| Compound | Symmetry | Case | Method | Remark | Lowest optical phonon frequency at Γ (imaginary shown as negative) [cm⁻¹] |
|---|---|---|---|---|---|
| trigonal SnPtS4 | P3m1, trigonal | - | PET-OMAD-S+D3(BJ) (machine-learned potential) | doubtful: it relaxed to a cell whose proportions differ from the given one's by over 8% | 40.93 |
| triclinic C16H12N2O8PtS4 | P-1, triclinic | - | r²SCAN+D3(BJ) | - | 51.09 |
| ErLuNi2Ga4 | Amm2 | - | MACE-MPA-0 (machine-learned potential) | - | 78.76 |
| Zn4Hg3Se3Te4 | R3m | - | Stillinger-Weber (force field) | - | 19.82 |
| TaS2 | - | sheet | GGA-PBEsol | - | 227.1 |
| tetragonal TaNi6Sb | P4/mmm, tetragonal | - | r²SCAN | - | 108.0 |
| C10H5FN2 | P-1 | at 1.5 GPa | HSE06+D3(BJ) | doubtful: the cell isn't fully relaxed | 53.56 |
| triclinic C6H23N3NiO7Te | P-1, triclinic | - | rVV10 | - | 27.06 |
| hexagonal ordered Si0.5Sn0.5 | P6_3mc, hexagonal | - | PET-OMAD-S (machine-learned potential) | - | 47.03 |
| rhombohedral COS | R3m, rhombohedral | at 1 GPa | HSE06+D3 | - | 110.5 |
| tetragonal Ti2WGa2 | P4/mbm, tetragonal | - | PET-OMat-S (machine-learned potential) | - | 80.64 |
| monoclinic RhCu11 | C2/m, monoclinic | - | GFN1-xTB (tight binding) | - | 68.06 |